Calculated properties

Calculations on Mg3SnSe4 (I-42m) with DFT (PBEsol) yield a direction-averaged hole mass mh (harmonic mean) of 0.712 mₑ, a c11 of 51.79 GPa, a c12 of 39.91 GPa, a c13 of 39.44 GPa and a c33 of 48.47 GPa. With r2SCAN meta-GGA, we obtain for K2In2I5Br (P1) a direction-averaged hole mass mh (harmonic mean) of 0.760 mₑ and an energy of mixing ΔE_mix (reference states: KInI3 and KInBr3, both in space group R3) of 3.484 meV atom⁻¹.